Calculated properties

With PBE+D3, we obtain for ordered Si2.5Ge0.5N4 (R-3m) (remark: doubtful: it includes the strain energy of another functional's geometry) an enthalpy of mixing ΔH_mix from the Fd-3m end members Ge3N4 and Si3N4 of 42.58 meV/atom.